When the reaction RuO4 → RuO3* + O* at a full inhibitor layer of 1-octanethiol (bound by OctSH → C8H17S* + ½ H2; 6.1 per nm²) on clean Cu(111) (1.48 nm² cell) is calculated with rev-vdW-DF2//r²SCAN+rVV10 (remark: not checked against measurements), the reaction energy with the products still adsorbed, referenced to the separated reactants is -0.05 eV.
When the reaction HfCl4 → HfCl3* + Cl* at a full inhibitor layer of pinacolborane (bound by HBpin + H* → BC6H12O2* + H2; 3.3 per nm²), less one molecule per cell, on amorphous HfO2 with 6.7 OH per nm² (1.19 nm² cell) is calculated with HSE06-D3(BJ)//r²SCAN+rVV10 (remark: not checked against measurements; one patch of a glass that a learned potential made), the reaction energy with the products still adsorbed, referenced to the separated reactants is -1.48 eV.
We ran r²SCAN+rVV10 on the reaction N-H* + Hf(MeCp)2Me(OMe) → N-Hf(MeCp)2(OMe)* + CH4 (Hf(MeCp)2Me(OMe) = methoxo(methyl)bis(methylcyclopentadienyl)hafnium) on (101)-oriented α-cristobalite SiO2 capped with 4.9 NH2 per nm² of surface (1.63 nm² cell) (remark: not checked against measurements; the slab has a lower form; the surface is metastable, as it has a lower form) and found that its reaction energy with the products still adsorbed, referenced to the separated reactants is -1.83 eV, its overall energy change of reaction from isolated reactants to isolated products is -1.59 eV and its product desorption energy is 0.24 eV.
We ran r²SCAN+rVV10 on the reaction HfCp(NMe2)3 → Hf(NMe2)3* + C5H5* (HfCp(NMe2)3 = (cyclopentadienyl)tris(dimethylamido)hafnium) on Mo(110) surface covered by half a monolayer of oxygen on triply coordinated sites in a (2×1) pattern (1.12 nm² cell) (remark: not checked against measurements) and found that its ΔE, separated reactants → adsorbed products, annealed surface is -2.37 eV.